Relaxed structures from a DFT study of Si on Ga's site near the interface of amorphous SiO2 on amorphous InGaZnO4

They can include metastable forms and reference structures, such as a clean host or a free molecule. Learned potentials proposed many of the starting structures, and made any amorphous part.

A periodic cell (Ga19In20O150Si36Zn20, charge +1), relaxed in r2SCAN:
245
Lattice="11 0 0 0 11 0 0 0 26.3236" pbc="T T T"
O 6.823 4.502 0.062
O 7.566 9.774 0.179
Si 9.243 9.896 0.152
O 6.746 1.812 0.445
O 4.602 3.602 0.518
O 9.617 0.363 0.574
Zn 8.879 2.054 0.619
O 2.113 2.587 0.715
Zn 0.261 5.574 0.669
O 1.374 7.657 0.678
Ga 6.319 0.069 0.757
In 5.158 5.699 0.757
O 2.304 10.633 0.81
O 9.366 6.02 0.935
O 9.982 8.849 1.2
O 6.319 7.429 1.295
Si 0.403 8.395 1.86
Zn 2.978 3.865 1.996
In 2.057 1.051 2.217
O 9.046 3.187 2.187
O 1.01 4.639 2.208
In 8.098 6.833 2.257
O 6.135 10.556 2.506
O 3.484 8.142 2.573
Zn 5.325 8.737 2.565
O 4.411 5.209 2.651
Ga 10.725 3.404 2.87
O 10.996 7.204 2.948
O 0.945 9.566 2.859
O 0.316 1.691 3.105
O 6.016 2.594 3.161
Zn 7.898 2.308 3.435
O 3.444 10.955 3.39
O 3.029 2.605 3.481
O 8.238 8.375 3.64
Ga 2.634 9.354 3.64
Ga 5.677 4.304 3.714
O 7.213 5.44 3.725
Zn 3.955 6.754 3.84
Zn 7.554 10.146 3.888
Zn 0.881 5.688 4.008
In 5.111 0.934 4.056
O 8.622 0.716 4.257
O 10.495 4.29 4.531
O 5.402 7.961 4.464
In 10.059 8.066 4.684
In 10.702 0.6 4.764
O 2.549 6.019 4.89
Ga 2.667 2.194 5.227
Zn 6.988 7.271 5.224
O 6.301 10.719 5.321
O 4.926 4.545 5.395
In 8.55 4.723 5.362
O 2.708 8.951 5.441
O 1.672 0.706 5.497
O 7.337 3.047 5.525
O 10.587 9.743 5.653
O 8.749 6.753 5.76
O 4.367 1.809 5.891
O 0.314 6.879 5.945
Zn 5.122 9.194 6.03
Ga 3.325 4.948 6.311
In 7.962 1.134 6.39
O 10.083 1.807 6.373
O 1.99 3.558 6.361
Ga 2.029 7.489 6.367
Zn 10.997 3.524 6.517
Ga 5.741 3.455 6.727
O 6.374 7.896 7.095
In 2.094 10.436 7.111
O 9.546 4.686 7.287
O 3.205 6.431 7.367
Ga 10.139 6.521 7.415
O 4.282 10.087 7.539
O 8.333 10.452 7.544
O 6.212 1.767 7.611
O 6.705 4.869 7.611
Zn 10.203 9.684 7.577
Ga 4.572 0.908 7.69
O 4.118 3.87 7.868
O 1.609 8.552 7.947
Ga 7.658 8.816 8.03
O 2.811 1.223 8.185
O 9.346 8.008 8.189
Zn 10.371 1.521 8.419
Ga 2.448 2.998 8.392
Zn 5.739 6.571 8.434
O 0.423 10.905 8.417
O 8.54 2.189 8.521
Ga 8.023 4.003 8.627
O 0.581 3.175 8.725
O 0.503 6.042 8.659
In 2.332 7.001 9.306
Ga 6.876 1.471 9.441
O 4.382 7.661 9.499
Ga 10.824 4.641 9.633
O 5.084 0.693 9.678
O 6.94 9.099 9.702
Zn 4.868 4.104 9.842
In 4.833 9.61 9.827
O 6.654 3.309 9.921
O 8.992 4.963 9.895
Zn 0.959 9.74 9.999
O 3.148 3.057 10.199
O 6.29 6.108 10.408
O 3.502 5.575 10.53
O 2.867 10.15 10.753
O 10.332 10.458 10.82
O 7.669 0.734 10.927
In 3.142 1.161 10.961
O 1.375 8.045 10.982
In 8.411 9.711 11.031
Ga 7.953 5.881 11.197
O 0.55 5.02 11.29
Ga 4.776 6.749 11.311
O 9.769 2.605 11.408
Zn 2.376 4.3 11.488
O 8.963 7.354 11.658
Ga 10.58 0.995 11.843
In 7.74 2.697 11.849
O 1.284 1.683 11.947
O 4.787 8.542 12.022
O 5.692 2.568 12.34
In 0.143 6.972 12.293
Zn 10.582 3.918 12.605
O 7.61 4.699 12.574
In 2.7 8.993 12.717
O 7.604 9.514 12.934
O 3.591 1.153 13.041
O 4.561 5.764 13.055
O 2.189 6.925 13.332
O 9.909 0.117 13.388
O 2.441 4.221 13.425
Si 5.094 1.582 13.523
Ga 5.754 9.236 13.538
O 5.917 0.18 13.631
O 10.246 5.58 13.626
Zn 8.516 7.896 13.58
O 10.416 8.452 13.653
O 1.359 10.23 13.729
Zn 7.888 0.251 13.841
In 5.946 4.264 13.888
Si 3.101 5.674 13.866
In 1.904 2.092 13.988
O 8.204 2.159 14.015
O 10.85 2.741 14.115
Si 10.823 9.949 14.119
O 6.575 7.753 14.386
O 4.055 9.278 14.485
O 5.075 2.575 14.772
Si 9.465 2.617 14.96
Si 9.752 5.524 15.167
O 8.624 6.707 15.371
O 9.088 4.097 15.51
O 6.352 5.309 15.545
O 3.387 5.686 15.46
Si 6.962 6.757 15.615
O 10.332 10.087 15.68
O 2.036 2.057 15.977
O 0.011 5.766 16.13
Si 4.019 9.752 16.058
O 9.723 1.619 16.201
O 5.34 10.665 16.252
O 7.857 10.87 16.391
O 2.701 10.565 16.49
Si 9.472 0.079 16.622
Si 3.548 5.155 16.993
O 6.62 7.432 17.04
Si 2.409 1.041 17.143
O 4.358 3.782 17.06
O 4.198 8.51 17.059
Si 6.477 0.248 17.218
O 6.262 1.838 17.425
O 2.049 4.966 17.608
Si 0.549 5.572 17.629
O 4.393 6.165 17.945
Si 5.217 7.544 17.854
O 3.728 1.46 18.009
Si 4.901 2.573 17.955
O 1.212 0.944 18.236
O 9.842 10.838 18.164
O 0.585 7.065 18.261
O 10.53 4.644 18.497
O 6.473 10.549 18.68
Si 10.845 0.764 19.051
O 10.039 2.152 19.287
O 5.675 8.121 19.307
O 5.259 3.142 19.442
O 2.597 8.258 19.564
Si 1.198 7.451 19.689
Si 10.258 3.671 19.76
Si 5.865 9.645 19.869
O 4.363 10.073 20.334
O 0.128 0.058 20.472
O 1.498 6.086 20.491
O 0.173 8.402 20.505
O 2.999 3.845 20.585
O 0.526 3.657 20.739
Si 4.597 3.843 20.721
O 9.021 4.19 20.713
Si 3.303 8.97 20.845
O 4.998 5.409 20.889
Si 1.716 4.633 21.132
O 6.762 9.775 21.204
Si 0.545 9.759 21.325
O 3.992 7.8 21.75
O 2.133 9.727 21.67
O 4.978 3.048 22.074
Si 4.865 6.487 22.081
Si 8.768 3.96 22.294
O 6.397 6.895 22.373
O 7.551 2.945 22.523
O 1.773 4.89 22.73
O 10.766 9.753 22.726
Si 6.724 10.317 22.748
O 6.037 0.783 22.846
O 8.817 7.963 22.921
Si 6.109 2.378 22.994
O 10.115 3.447 23.022
O 8.407 5.354 23.143
O 8.286 10.538 23.174
Si 7.707 6.857 23.263
O 4.199 5.756 23.404
Si 9.391 9.402 23.453
O 6.026 9.27 23.738
Si 2.75 5.228 23.954
O 5.836 2.826 24.532
Si 10.531 3.396 24.587
O 0.74 2.357 24.806
O 2.877 3.852 24.818
O 2.126 6.457 24.86
O 7.359 6.879 24.868
O 9.697 9.315 25.036
O 3.067 1.055 25.064
O 2.746 9.18 25.123
O 10.813 4.898 25.209
O 9.111 3.077 25.348
Si 2.252 2.452 25.426
In 8.596 5.197 25.546
In 6.031 8.455 25.593
Si 2.589 7.706 25.799
Si 3.224 10.603 25.848
Si 5.96 3.111 26.111
O 4.154 7.292 26.152
O 4.848 10.335 26.193

A periodic cell (Ga19In20O150Si36Zn20, charge +1), relaxed in r2SCAN:
245
Lattice="11 0 0 0 11 0 0 0 26.3236" pbc="T T T"
O 6.791 4.663 0.046
Si 9.161 10.065 0.088
O 9.647 0.542 0.354
O 6.679 1.985 0.433
O 4.573 3.796 0.539
Zn 8.81 2.159 0.577
O 1.531 7.685 0.649
Ga 6.263 0.229 0.668
O 2.172 2.518 0.706
O 2.257 10.522 0.733
Zn 0.254 5.747 0.786
In 5.235 5.875 0.885
O 9.356 6.083 1.072
O 6.24 7.727 1.286
O 9.549 9.091 1.304
In 8.264 7.619 1.819
Zn 3.045 3.819 1.969
In 2.048 0.945 2.13
O 9.091 3.184 2.195
O 1.065 4.623 2.223
Si 1.465 8.309 2.22
O 6.209 10.723 2.43
Zn 4.963 9.129 2.636
O 4.373 5.31 2.713
O 3.016 8.154 2.729
Ga 10.761 3.408 2.864
O 1.045 9.764 2.94
O 0.42 7.296 3.016
O 0.446 1.73 3.196
O 6.049 2.718 3.159
O 3.692 10.73 3.242
O 3.146 2.407 3.409
Zn 7.91 2.372 3.442
O 8.225 8.415 3.746
Ga 5.652 4.397 3.768
Zn 7.556 10.203 3.839
O 7.092 5.529 3.938
Zn 3.912 6.847 3.926
In 5.146 1.044 3.994
Zn 0.943 5.627 4.061
O 8.639 0.76 4.238
Ga 2.414 9.88 4.221
O 5.309 8.118 4.329
O 10.495 4.29 4.534
In 10.115 8.009 4.607
In 10.679 0.543 4.716
O 2.583 5.988 4.978
Zn 6.979 7.28 5.001
Ga 2.663 2.11 5.175
O 1.831 0.422 5.316
In 8.527 4.779 5.325
O 6.304 10.777 5.273
O 4.847 4.41 5.436
O 7.373 3.035 5.576
O 10.721 9.677 5.596
O 2.815 8.878 5.652
O 8.795 6.796 5.78
O 4.324 1.697 5.874
O 0.335 6.85 5.964
Zn 5.185 9.238 6.014
O 1.949 3.443 6.269
In 7.972 1.126 6.378
O 10.182 1.718 6.372
Ga 3.29 4.845 6.361
Zn 10.955 3.502 6.479
Ga 2.029 7.393 6.467
Ga 5.774 3.439 6.744
O 6.364 7.853 6.983
O 9.509 4.653 7.272
In 2.127 10.348 7.265
Ga 10.102 6.505 7.389
O 8.355 10.377 7.406
O 3.187 6.313 7.456
Zn 10.205 9.63 7.503
O 6.196 1.747 7.611
O 4.336 10.066 7.588
Ga 4.56 0.9 7.679
O 6.663 4.854 7.653
O 4.07 3.768 7.891
Ga 7.655 8.761 7.94
O 1.605 8.476 8.044
O 2.778 1.178 8.143
O 9.343 7.989 8.216
Zn 10.372 1.48 8.421
Zn 5.707 6.571 8.396
O 0.398 10.841 8.417
O 8.533 2.147 8.482
Ga 2.422 2.935 8.451
Ga 8.028 3.977 8.607
O 0.479 6.008 8.649
O 0.571 3.143 8.722
Ga 6.848 1.45 9.44
In 2.32 6.921 9.376
O 4.376 7.627 9.51
Ga 10.819 4.617 9.632
O 6.937 9.101 9.612
O 5.053 0.689 9.695
Zn 4.862 4.061 9.848
In 4.835 9.586 9.816
O 6.657 3.281 9.919
O 8.989 4.912 9.9
Zn 0.93 9.672 10.027
O 3.135 2.997 10.233
O 6.305 6.104 10.404
O 3.526 5.519 10.559
O 2.857 10.114 10.756
O 10.323 10.427 10.829
O 7.665 0.7 10.9
In 3.165 1.114 11.03
O 1.373 8 11.017
In 8.398 9.667 10.98
Ga 7.957 5.852 11.191
O 0.558 4.986 11.29
Ga 4.798 6.723 11.316
O 9.769 2.558 11.405
Zn 2.377 4.256 11.517
O 8.969 7.323 11.652
In 7.736 2.661 11.842
Ga 10.586 0.956 11.861
O 1.29 1.643 11.977
O 4.792 8.52 12.025
O 5.685 2.539 12.339
In 0.14 6.937 12.321
Zn 10.562 3.888 12.595
O 7.619 4.665 12.568
In 2.706 8.954 12.734
O 7.598 9.489 12.888
O 3.598 1.134 13.099
O 4.578 5.751 13.07
O 2.195 6.895 13.342
O 9.917 0.084 13.406
O 2.462 4.2 13.448
Si 5.113 1.566 13.544
Ga 5.757 9.223 13.537
O 5.935 0.161 13.627
O 10.241 5.543 13.629
Zn 8.509 7.883 13.568
O 10.407 8.418 13.673
O 1.359 10.183 13.743
Zn 7.905 0.216 13.821
In 5.971 4.253 13.899
Si 3.119 5.658 13.882
In 1.899 2.087 14.013
O 8.209 2.132 14.005
O 10.847 2.727 14.114
Si 10.825 9.912 14.14
O 6.595 7.762 14.4
O 4.06 9.263 14.494
O 5.125 2.564 14.788
Si 9.461 2.596 14.959
Si 9.75 5.5 15.174
O 8.631 6.689 15.377
O 9.077 4.074 15.51
O 3.395 5.697 15.473
O 6.35 5.315 15.551
Si 6.974 6.757 15.629
O 10.333 10.06 15.699
O 2.052 2.071 15.994
O 0.014 5.742 16.128
Si 4.027 9.759 16.063
O 9.731 1.599 16.195
O 5.338 10.69 16.228
O 7.859 10.862 16.393
O 2.708 10.572 16.497
Si 9.473 0.065 16.631
Si 3.554 5.172 17.009
O 4.35 3.791 17.058
O 6.638 7.435 17.052
O 4.225 8.531 17.078
Si 6.474 0.262 17.203
Si 2.419 1.048 17.157
O 6.27 1.853 17.409
O 2.056 5.002 17.626
Si 0.546 5.583 17.636
Si 4.912 2.586 17.95
Si 5.239 7.556 17.872
O 3.741 1.468 18.018
O 4.413 6.177 17.954
O 1.212 0.963 18.236
O 9.847 10.842 18.174
O 0.553 7.083 18.254
O 10.536 4.649 18.505
O 6.446 10.563 18.66
Si 10.843 0.786 19.053
O 10.019 2.167 19.281
O 5.7 8.136 19.323
O 5.287 3.168 19.425
O 2.575 8.233 19.572
Si 1.15 7.469 19.691
Si 10.269 3.677 19.772
Si 5.853 9.674 19.867
O 4.338 10.063 20.32
O 0.146 0.101 20.477
O 3.037 3.968 20.512
O 1.388 6.102 20.511
O 0.142 8.452 20.488
O 0.567 3.616 20.715
Si 4.63 3.901 20.69
O 9.058 4.229 20.736
Si 3.29 8.955 20.843
O 5.099 5.445 20.876
Si 1.714 4.649 21.106
O 6.751 9.88 21.188
Si 0.54 9.792 21.325
O 3.982 7.784 21.745
O 2.127 9.72 21.669
O 4.964 3.091 22.046
Si 4.897 6.5 22.081
Si 8.781 4.048 22.322
O 6.395 6.964 22.433
O 7.544 3.053 22.55
O 1.797 4.859 22.705
O 10.767 9.816 22.725
Si 6.712 10.407 22.738
O 6.053 0.883 22.883
O 8.821 8.042 22.891
Si 6.099 2.48 23.004
O 10.136 3.559 23.053
O 8.425 5.445 23.156
O 8.274 10.597 23.17
Si 7.732 6.937 23.286
O 4.227 5.721 23.372
Si 9.391 9.47 23.455
O 5.947 9.361 23.677
Si 2.778 5.202 23.921
O 5.77 2.968 24.524
Si 10.505 3.517 24.631
O 2.867 3.834 24.801
O 2.162 6.463 24.783
O 0.67 2.431 24.865
O 7.421 7.016 24.902
O 2.959 1.043 24.99
O 2.773 9.18 24.993
O 9.689 9.366 25.034
O 9.051 3.235 25.341
O 10.823 4.993 25.3
Si 2.205 2.456 25.404
In 5.992 8.587 25.538
In 8.621 5.331 25.63
Si 2.647 7.71 25.687
Si 3.17 10.601 25.754
Si 5.91 3.288 26.097
O 4.19 7.344 26.109
O 7.47 10.047 26.249
O 4.775 10.426 26.182

A periodic cell (Ga19In20O150Si36Zn20, charge +1), relaxed in r2SCAN:
245
Lattice="11 0 0 0 11 0 0 0 26.3236" pbc="T T T"
Si 9.476 9.951 0.242
O 6.917 1.8 0.325
O 7.785 9.782 0.359
O 4.775 3.544 0.518
O 1.837 7.192 0.453
Zn 8.973 2.057 0.604
Zn 0.474 5.878 0.603
Ga 6.441 0.08 0.688
O 9.852 0.419 0.691
In 5.243 5.632 0.657
O 2.163 2.698 0.756
O 2.26 10.609 0.821
O 9.515 6.053 1.086
O 6.448 7.297 1.172
O 10.358 8.919 1.218
In 1.877 1.097 2.113
Zn 2.805 3.988 2.099
O 9.006 3.186 2.2
In 8.189 7.053 2.243
O 0.938 4.815 2.343
Si 0.422 8.72 2.444
O 4.184 5.393 2.543
O 6.147 10.959 2.482
Ga 10.613 3.622 2.911
O 1.996 8.367 2.872
Zn 4.966 9.516 3.055
O 5.952 2.917 3.192
O 0.469 10.206 3.229
O 0.409 2.002 3.313
O 10.611 7.538 3.301
O 3.461 10.806 3.268
O 3.085 2.501 3.447
Zn 3.353 6.999 3.449
Zn 7.787 2.491 3.47
Ga 5.494 4.62 3.679
O 7.963 8.542 3.74
O 7.046 5.702 3.781
In 4.929 1.258 3.927
Zn 7.377 10.356 3.972
Zn 0.58 5.94 4.072
O 4.887 8.001 4.168
Ga 2.141 9.902 4.153
O 8.469 0.88 4.39
O 10.225 4.509 4.567
In 10.585 0.674 4.718
O 2.307 6.2 4.893
Zn 6.608 7.41 4.974
In 9.661 8.291 5.04
O 5.766 10.63 5.06
Ga 2.528 2.228 5.206
O 1.733 0.558 5.355
O 4.773 4.704 5.389
In 8.301 4.965 5.462
O 7.231 3.186 5.599
O 2.605 9.02 5.683
O 10.613 9.883 5.842
O 4.277 1.97 5.89
O 8.358 6.965 5.942
Zn 4.736 9.215 6
O 0.047 7.011 6.119
O 1.846 3.63 6.221
Ga 3.132 5.066 6.205
O 10.156 1.91 6.387
Zn 10.854 3.729 6.42
In 8.015 1.4 6.505
Ga 1.777 7.555 6.49
Ga 5.563 3.523 6.688
O 6.056 7.967 6.945
O 8.12 10.44 7.202
O 9.402 4.817 7.335
In 1.909 10.508 7.268
O 2.907 6.417 7.412
Ga 4.455 0.975 7.641
O 6.113 1.803 7.616
O 6.561 4.926 7.632
Ga 9.96 6.639 7.622
O 4.125 10.165 7.622
Zn 9.973 9.883 7.718
Ga 7.409 8.866 7.844
O 3.986 3.963 7.861
O 2.676 1.347 8.053
O 1.469 8.63 8.147
O 9.122 8.164 8.272
Ga 2.382 3.099 8.424
Zn 5.629 6.596 8.39
O 0.271 0.031 8.526
Zn 10.37 1.721 8.466
O 8.479 2.263 8.491
Ga 7.898 4.065 8.645
O 0.538 3.331 8.714
O 0.311 6.197 8.846
In 2.254 7.002 9.393
Ga 6.684 1.511 9.461
O 4.312 7.647 9.477
O 6.793 9.213 9.554
O 4.918 0.761 9.685
Ga 10.739 4.695 9.71
Zn 4.783 4.136 9.834
In 4.691 9.635 9.765
O 6.561 3.342 9.925
O 8.905 4.929 9.95
Zn 0.875 9.673 10.045
O 3.079 3.053 10.216
O 6.266 6.161 10.419
O 3.456 5.573 10.563
O 2.785 10.15 10.738
O 7.605 0.728 10.828
In 8.295 9.671 10.935
O 10.252 10.363 10.881
In 3.092 1.158 11.009
O 1.363 8.017 11.092
Ga 7.894 5.87 11.25
Ga 4.748 6.748 11.323
O 9.746 2.529 11.417
O 0.516 4.98 11.351
Zn 2.347 4.285 11.537
O 8.935 7.326 11.669
Ga 10.549 0.913 11.881
In 7.722 2.641 11.862
O 1.241 1.641 11.988
O 4.742 8.536 12.016
O 5.68 2.497 12.333
In 0.124 6.923 12.369
Zn 10.552 3.845 12.638
O 7.574 4.641 12.583
In 2.683 8.945 12.748
O 7.566 9.511 12.869
O 3.574 1.108 13.066
O 4.552 5.738 13.054
O 9.895 0.07 13.449
O 2.176 6.879 13.39
Si 5.082 1.539 13.534
O 2.448 4.181 13.461
Ga 5.741 9.203 13.532
Zn 8.504 7.915 13.563
O 5.908 0.144 13.678
O 10.222 5.514 13.656
O 10.4 8.412 13.705
O 1.354 10.196 13.729
Zn 7.883 0.198 13.903
In 5.927 4.234 13.902
Si 3.109 5.639 13.898
In 1.892 2.054 14.03
O 8.202 2.119 14.041
O 10.84 2.693 14.153
Si 10.832 9.906 14.156
O 6.614 7.72 14.348
O 4.067 9.198 14.507
O 5.057 2.551 14.766
Si 9.456 2.572 15.006
Si 9.758 5.484 15.209
O 8.642 6.676 15.398
O 6.367 5.29 15.539
O 3.449 5.651 15.475
O 9.094 4.055 15.559
Si 6.986 6.735 15.602
O 10.419 10.049 15.729
O 2.074 2.029 16.008
O 0.035 5.74 16.146
Si 4.052 9.671 16.083
O 9.725 1.568 16.238
O 5.415 10.518 16.27
O 7.926 10.762 16.391
O 2.761 10.537 16.478
Si 9.53 0.02 16.664
O 4.411 3.729 17.038
Si 3.614 5.109 17.006
O 6.63 7.443 17
O 4.179 8.437 17.102
Si 6.542 0.153 17.215
Si 2.476 1.002 17.159
O 6.326 1.75 17.317
O 2.11 4.944 17.6
Si 0.602 5.524 17.638
Si 5.001 2.515 17.899
Si 5.257 7.502 17.867
O 3.813 1.416 18
O 4.481 6.096 17.961
O 1.287 0.879 18.248
O 9.912 10.762 18.198
O 0.618 6.995 18.32
O 10.623 4.532 18.469
O 6.552 10.521 18.705
Si 10.933 0.678 19.083
O 10.105 2.053 19.309
O 5.474 3.087 19.345
O 5.776 8.074 19.298
O 2.678 8.111 19.613
Si 10.415 3.566 19.751
Si 1.245 7.36 19.753
Si 5.959 9.591 19.89
O 4.443 9.978 20.331
O 3.252 3.98 20.353
O 0.273 10.98 20.492
O 0.772 3.469 20.609
Si 4.835 3.847 20.605
O 1.472 5.989 20.567
O 0.26 8.349 20.571
O 9.239 4.146 20.724
O 5.382 5.366 20.802
Si 3.426 8.84 20.863
Si 1.901 4.513 21.032
O 6.853 9.71 21.227
Si 0.688 9.698 21.376
O 4.176 7.672 21.722
O 2.276 9.607 21.705
O 5.116 2.992 21.949
Si 5.138 6.405 22.021
Si 8.94 3.957 22.301
O 6.605 6.944 22.403
O 7.688 2.975 22.518
O 2.059 4.566 22.631
O 6.201 0.778 22.775
O 10.956 9.774 22.799
Si 6.888 10.313 22.755
Si 6.238 2.374 22.923
O 9.028 7.994 22.939
O 10.282 3.44 23.036
O 8.611 5.37 23.087
O 8.463 10.559 23.118
O 4.495 5.532 23.252
Si 7.942 6.857 23.264
Si 9.558 9.437 23.489
Si 3.002 5.141 23.792
O 6.238 9.341 23.846
O 2.397 6.546 24.336
O 5.888 2.79 24.452
Si 10.698 3.459 24.604
O 0.918 2.425 24.815
O 3.058 3.914 24.877
O 7.634 6.89 24.87
O 2.892 9.165 25.129
O 9.813 9.403 25.086
O 3.194 1.077 25.205
O 10.943 4.973 25.215
O 9.299 3.114 25.387
Si 2.411 2.517 25.466
Si 2.804 7.567 25.546
In 6.229 8.387 25.636
In 8.779 5.237 25.661
O 4.399 7.184 25.866
Si 3.29 10.562 25.914
Si 6.095 3.095 26.02
O 6.949 4.484 26.25
O 4.911 10.284 26.319

A periodic cell (Ga19In20O150Si36Zn20, net moment 1 μB), relaxed in r2SCAN:
245
Lattice="11 0 0 0 11 0 0 0 26.3236" pbc="T T T"
O 4.185 7.34 0.029
Si 9.473 10.019 0.164
O 7.78 9.886 0.252
O 6.838 1.883 0.389
O 9.902 0.495 0.506
Zn 8.945 2.09 0.611
O 4.677 3.664 0.575
Zn 0.403 5.752 0.612
O 1.391 7.672 0.625
Ga 6.431 0.14 0.702
O 2.135 2.546 0.698
O 2.308 10.542 0.777
In 5.351 5.775 0.906
O 9.502 6.063 0.954
O 6.527 7.514 1.187
O 10.17 8.953 1.238
In 8.526 7.567 1.869
Zn 3.009 3.831 1.966
In 1.921 0.977 2.144
Si 0.794 8.529 2.095
O 9.049 3.205 2.176
O 1.041 4.723 2.205
O 6.187 10.825 2.468
O 4.261 5.33 2.654
Zn 4.943 9.339 2.775
Ga 10.697 3.554 2.863
O 2.341 8.26 2.855
O 10.92 7.424 3.047
O 0.718 10.043 2.965
O 5.985 2.801 3.166
O 0.418 1.909 3.25
O 3.586 10.721 3.251
O 3.124 2.41 3.396
Zn 7.841 2.45 3.449
Zn 3.582 6.933 3.643
O 8.145 8.525 3.668
Ga 5.553 4.48 3.768
O 7.017 5.597 3.878
In 5.013 1.138 3.972
Zn 0.778 5.84 3.968
Zn 7.445 10.282 3.952
Ga 2.247 9.766 4.089
O 5.077 8.076 4.198
O 8.556 0.831 4.286
O 10.374 4.459 4.505
In 10.636 0.596 4.676
In 9.908 8.145 4.804
O 2.416 6.099 4.935
Zn 6.791 7.337 4.894
Ga 2.566 2.162 5.162
O 6.052 10.754 5.225
O 1.772 0.482 5.281
In 8.408 4.897 5.349
O 4.768 4.547 5.433
O 7.283 3.128 5.587
O 2.704 8.96 5.664
O 10.69 9.783 5.706
O 8.569 6.915 5.847
O 4.266 1.848 5.883
Zn 4.941 9.235 5.957
O 0.185 6.95 6.054
O 1.871 3.526 6.228
O 10.159 1.827 6.34
Ga 3.168 4.946 6.282
In 7.978 1.275 6.416
Zn 10.885 3.633 6.382
Ga 1.903 7.485 6.478
Ga 5.643 3.483 6.725
O 6.186 7.904 6.909
In 1.991 10.443 7.204
O 9.438 4.742 7.28
O 8.226 10.416 7.283
O 3.029 6.362 7.435
Ga 10.004 6.585 7.494
Ga 4.492 0.935 7.63
O 6.133 1.784 7.61
Zn 10.074 9.76 7.591
O 4.22 10.114 7.586
O 6.579 4.89 7.66
Ga 7.509 8.809 7.828
O 3.999 3.866 7.883
O 2.717 1.247 8.113
O 1.549 8.575 8.116
O 9.206 8.088 8.253
Zn 10.371 1.619 8.388
Ga 2.39 3.003 8.446
Zn 5.647 6.589 8.355
O 0.32 10.946 8.443
O 8.491 2.199 8.459
Ga 7.96 4.02 8.596
O 0.549 3.234 8.728
O 0.365 6.122 8.752
Ga 6.765 1.472 9.432
In 2.278 6.953 9.382
O 4.343 7.625 9.489
O 6.845 9.156 9.53
O 4.988 0.721 9.693
Ga 10.775 4.657 9.663
In 4.745 9.609 9.732
Zn 4.82 4.104 9.817
O 6.61 3.304 9.921
O 8.939 4.893 9.923
Zn 0.923 9.659 9.98
O 3.11 3.02 10.235
O 6.288 6.133 10.416
O 3.489 5.546 10.569
O 2.828 10.122 10.749
O 10.307 10.358 10.848
O 7.651 0.712 10.854
In 8.355 9.648 10.868
In 3.155 1.125 11.01
O 1.374 8.005 11.063
Ga 7.929 5.859 11.205
O 0.534 4.978 11.32
Ga 4.775 6.737 11.308
O 9.773 2.53 11.412
Zn 2.362 4.268 11.524
O 8.971 7.31 11.649
Ga 10.582 0.911 11.835
In 7.738 2.677 11.805
O 1.28 1.613 11.982
O 4.759 8.512 12.035
In 0.131 6.925 12.338
O 5.708 2.521 12.354
Zn 10.562 3.857 12.612
O 7.613 4.66 12.577
In 2.693 8.943 12.722
O 7.568 9.492 12.793
O 3.608 1.127 13.088
O 4.572 5.741 13.075
O 9.927 0.073 13.415
O 2.187 6.882 13.381
O 2.46 4.186 13.457
Zn 8.504 7.919 13.53
Ga 5.755 9.219 13.516
Si 5.119 1.556 13.553
O 10.238 5.522 13.646
O 5.941 0.151 13.668
Zn 7.916 0.223 13.691
O 10.396 8.408 13.698
O 1.367 10.167 13.764
In 5.967 4.245 13.894
Si 3.119 5.643 13.892
In 1.902 2.063 14.003
O 8.219 2.123 13.998
O 10.856 2.713 14.142
Si 10.831 9.901 14.152
O 6.654 7.792 14.403
O 4.084 9.249 14.511
O 5.12 2.558 14.795
Si 9.46 2.575 14.967
Si 9.758 5.481 15.191
O 8.655 6.674 15.417
O 9.082 4.054 15.53
O 6.35 5.334 15.533
O 3.417 5.666 15.484
Si 7.003 6.762 15.625
O 10.362 10.053 15.715
O 2.103 2.062 15.985
O 0.036 5.711 16.138
Si 4.057 9.733 16.077
O 9.722 1.582 16.211
O 5.375 10.643 16.292
O 2.743 10.559 16.503
O 7.893 10.805 16.473
Si 9.498 0.045 16.654
Si 3.594 5.145 17.014
O 6.649 7.436 17.049
Si 2.469 1.041 17.147
O 4.408 3.774 17.076
O 4.221 8.498 17.094
Si 6.514 0.224 17.256
O 6.315 1.821 17.436
O 2.096 4.964 17.633
Si 0.592 5.558 17.634
Si 5.256 7.538 17.877
O 3.783 1.453 18.023
Si 4.959 2.564 17.964
O 4.443 6.151 17.971
O 1.269 0.962 18.232
O 9.912 10.825 18.192
O 0.622 7.059 18.254
O 10.588 4.636 18.52
O 6.492 10.559 18.735
Si 10.912 0.77 19.056
O 10.095 2.148 19.296
O 5.729 8.111 19.329
O 5.325 3.139 19.446
O 2.641 8.206 19.59
Si 1.207 7.455 19.692
Si 10.331 3.66 19.782
Si 5.905 9.631 19.912
O 4.396 10.034 20.371
O 0.242 0.095 20.481
O 3.085 3.979 20.525
O 1.425 6.105 20.543
O 0.197 8.453 20.468
O 0.617 3.63 20.746
Si 4.674 3.863 20.717
O 9.085 4.176 20.714
O 5.182 5.391 20.932
Si 3.352 8.912 20.871
Si 1.77 4.657 21.14
Si 0.609 9.777 21.322
O 6.797 9.768 21.251
O 2.187 9.672 21.695
O 4.052 7.741 21.764
O 4.974 3.015 22.059
Si 4.982 6.469 22.117
Si 8.814 3.98 22.297
O 6.482 6.961 22.428
O 7.555 3.013 22.534
O 1.888 4.878 22.736
O 10.831 9.811 22.716
Si 6.785 10.339 22.789
O 6.104 0.807 22.859
O 8.919 8.013 22.914
Si 6.126 2.405 23.003
O 10.158 3.443 23.009
O 8.504 5.396 23.1
O 8.35 10.569 23.198
Si 7.827 6.889 23.274
O 4.32 5.716 23.425
Si 9.475 9.447 23.467
O 6.094 9.323 23.815
Si 2.864 5.196 23.972
O 5.807 2.848 24.529
Si 10.599 3.425 24.572
O 0.798 2.361 24.759
O 2.962 3.808 24.817
O 2.266 6.432 24.874
O 7.528 6.929 24.877
O 9.829 9.381 25.04
O 3.106 1.021 25.07
O 2.861 9.147 25.094
O 10.91 4.917 25.184
O 9.183 3.118 25.341
Si 2.294 2.426 25.409
In 8.697 5.227 25.607
In 6.131 8.469 25.649
Si 2.666 7.694 25.83
Si 3.285 10.568 25.841
Si 5.995 3.174 26.1
O 4.91 10.355 26.245
O 6.873 4.552 26.309
